Simulation summary

According to PBEsol0, a Bi-on-Te substitution (Bi(Te)) in ordered Mg₀.₅Hg₀.₅Se₀.₇₅Te₀.₂₅ [#156] (1 in 4) (remark: doubtful: the moment doesn't fit the electron count, so bands are partly filled on this k-mesh) has a net spin moment of the cell of 1.5 μB and a largest spin moment on one atom of 0.309 μB.
At the vdW-DF level, a neutral Si vacancy (V(Si)) (site 5 of 5) in SnSi₅C₆ [#156] (36-atom cell) (remark: doubtful: the moment doesn't fit the electron count, so bands are partly filled on this k-mesh) shows a net spin moment of the cell of 1.122 μB and a largest spin moment on one atom of 0.430 μB.
According to DFT-PBE, a C-on-N substitution (C(N)) (site 2 of 6) in InGa₂N₃ [#156] (1 in 18) (remark: doubtful) has a net spin moment of the cell of 0.246 μB and a largest spin moment on one atom of 0.037 μB.
According to HSEsol, a Sn-on-In substitution (Sn(In)) (site 3 of 4) in In₂AlP₂Sb [#156] (1 in 12) (remark: doubtful) has a net spin moment of the cell of 0.000 μB and a largest spin moment on one atom of 0.000 μB.
At the DFT-PBEsol level, a P-on-O substitution (P(O)) (site 4 of 6) in CdZn₅O₆ [#156] (16.7% P) (remark: doubtful) shows a net spin moment of the cell of 0.124 μB and a largest spin moment on one atom of 0.042 μB.
At the vdW-DF-cx level, Br substituting for Se in WMo3Se2Te6 [P-6m2] (1 in 6) (remark: doubtful) shows a net spin moment of the cell of 0.091 μB and a largest spin moment on one atom of 0.022 μB.
According to r²SCAN+rVV10, neutral Na on the Al site (Na(Al)) in alpha-NaAlO₂ (under +1.2% of biaxial strain in the (0001) plane (on the ordered crystal's own axes), 28-atom cell) has a net spin moment of the cell of 2 μB and a largest spin moment on one atom of 0.215 μB.
According to DFT-PBEsol, an Al-on-Pb substitution (Al(Pb)) in PbTiO₃ [#2] (1 in 8) (remark: doubtful) has a net spin moment of the cell of 0.332 μB and a largest spin moment on one atom of 0.054 μB.
At the DFT-PBE level, a Pb-on-Al substitution (Pb(Al)) in ScAlO₃ [#161] (12.5% Pb) shows a net spin moment of the cell of 0.999 μB and a largest spin moment on one atom of 0.246 μB.
According to DFT-r2SCAN, a Bi-on-Mo substitution (Bi(Mo)) (next to 4 S and 2 Se) in a sheet of MoSSe (8.33% Bi) has a net spin moment of the cell of 1 μB and a largest spin moment on one atom of 0.364 μB.
At the DFT-PBEsol level, a neutral Al vacancy (V(Al)) in CoAl₂O₄ spinel (28-atom cell) (remark: doubtful) shows a net spin moment of the cell of 0.001 μB and a largest spin moment on one atom of 2.805 μB.
At the DFT (LDA) level, a Bi-on-Mo substitution (Bi(Mo)) in ordered W₀.₅Mo₀.₅S₂ [#164] (1 in 8) (remark: doubtful) shows a net spin moment of the cell of 0.901 μB.